## In3Au4Zn (P4/mmm)
GAM results
D(E) averaged from about 0.2 eV below to about 0.2 eV above EF: 0.421 states/eV per atom

## ScTiP2 (R-3m), at 15 GPa
DFT-r2SCAN results
remark: without LO-TO splitting
ω_max(Γ): 430 1/cm

## CsLiCd3O4 (Cm)
DFT-PBEsol results
remark: doubtful
average electronic part of the relative permittivity: 5.217
orientationally averaged refractive index in the long-wavelength limit: 2.284

## W2Co3Al (Cmmm)
r2SCAN+SOC results
D(E) averaged from about 0.2 eV below to about 0.2 eV above EF: 0.631 states/eV per atom

## MnCo2Al (Fm-3m)
vdW-DF2 results
lowest optical-branch frequency at the BZ center (negative for an imaginary mode): 220.8 1/cm

## YAg4Zn2 (I4/mmm)
PET-OMat-S (machine-learned potential) results
E_form: -0.22 eV atom⁻¹

## Hf2As (I4/mmm)
rMS-RPBEl results
theoretical band gap: 0.00 eV

## NbWRuCu (Pmm2)
r2SCAN+SOC results
D(E) averaged from about 0.2 eV below to about 0.2 eV above EF: 0.734 states/eV per atom
avg. Fermi velocity vF: 3.542 10⁵ m/s

## Zr2MoSi6 (C222)
PET-OMat-S (machine-learned potential) results
polycrystalline shear modulus in the Voigt-Reuss-Hill approximation: 100.6 GPa
modulus of elasticity (Hill average): 243.6 GPa
polycrystalline Poisson's ratio ν (Hill average): 0.211
vL (polycrystal): 7.188 km s⁻¹
polycrystalline transverse sound velocity: 4.351 km s⁻¹
Debye temperature (elastic): 574.0 K

## ordered Si0.5Ge0.5 (P-6m2)
r2SCANh results
theoretical direct gap Eg,dir: 1.064 eV

## CaVZnF6 (P312), +3.6% biaxial strain in the (0001) plane
CAM-B3LYP results
net magnetization: 0.33 Bohr magnetons per atom

## PtSSe (R-3m), +1.8% shear strain between [1-100] and [0001]
r2SCAN+D3(BJ) results
theoretical direct gap Eg,dir: 0.932 eV

## LaIn (Imma)
AM05 results
E_form: -0.52 eV atom⁻¹

## PtAg3 (Pm-3m), +3% uniaxial strain along [111]
DFT-r2SCAN results
average volume per atom: 16.8 Å3/atom

## Li2NbAsO6 (R-3)
DFT-PBEsol results
incompressibility: 163 GPa

## Ta3Ru4Cu (Pmmm), +1.5% uniaxial strain along [001]
MACE-MPA-0 (machine-learned potential) results
remark: without LO-TO splitting
ω_max(Γ): 221 1/cm